Calculated properties

cobalt metal in Fm-3m, cubic, substitutional vanadium dopant | DFT-PBEsol | local magnetic moment on the solute atom: -0.9 μB | total magnetization change on defect formation: -5.7 μB